Calculated properties

* Fe2Al13 (P-1): r²SCAN lowest E_f (antisite pair) 0.10 eV
* ZrIr2In7 (I4/mmm): r²SCAN lowest E_f (antisite pair) 0.53 eV
* Fe14CoGa (Cmmm): r²SCAN lowest E_f (antisite pair) -0.13 eV
* GdIn (P4/mmm): r²SCAN lowest E_f (antisite pair) 2.11 eV
* SrCaSi (Pnma), elements: metals: r²SCAN lowest E_f (antisite pair) 0.39 eV
* KSn3As3 (Pnma): r2SCAN+rVV10 lowest E_f (antisite pair) 0.86 eV
* CuAsTe (Pnma): r2SCAN+rVV10 lowest E_f (antisite pair) 0.63 eV
* NiRh3 (I4/mmm), elements: metals: PBEsol lowest E_f (antisite pair) -0.02 eV
* Mg3Ir4Sn (I4/mmm), elements: metals: r²SCAN lowest E_f (antisite pair) 0.06 eV
* Hf2MoTl (P4/mmm): r²SCAN lowest E_f (antisite pair) 1.47 eV
* calcite-type gallium borate (R-3c): r²SCAN lowest E_f (antisite pair) 3.36 eV
* Ti4ZnGe7 (I-4m2): r²SCAN lowest E_f (antisite pair) -0.16 eV
* ErIrSn (P-62m): r²SCAN lowest E_f (antisite pair) 2.01 eV
* CaLaBi (I4/mmm), elements: metals: r²SCAN lowest E_f (antisite pair) 0.70 eV
* GdTl (P4/mmm): r²SCAN lowest E_f (antisite pair) 2.06 eV
* Ba2Sn (Pnma), elements: metals: r²SCAN (remark: another defect is cheaper) lowest E_f (antisite pair) 3.50 eV
* NdCoAsH (P4/nmm): r²SCAN (remark: another defect is cheaper) lowest E_f (antisite pair) 3.87 eV
* DyPdAuSi2 (I-4m2): r²SCAN lowest E_f (antisite pair) 0.01 eV
* YMoN2 (Pnma): r²SCAN lowest E_f (antisite pair) 3.65 eV
* A15 Nb3Ge (Pm-3n): r²SCAN lowest E_f (antisite pair) 0.58 eV
* Fe3CoGa (Cm): r²SCAN lowest E_f (antisite pair) -0.18 eV
* Zr3AgN (Cmcm): r²SCAN lowest E_f (antisite pair) 2.89 eV
* ScMnOs (Imma): r²SCAN lowest E_f (antisite pair) 0.56 eV
* LiGdS2 (R-3m), elements: metals: r²SCAN lowest E_f (antisite pair) 0.62 eV